Calculated properties

Compound & Space group & Functional & Remark & top zone-centre optical mode [cm⁻¹] \\
\hline
Ni$_7$Cu$_3$ & #12 & EAM (force field) & without LO-TO splitting & 309 \\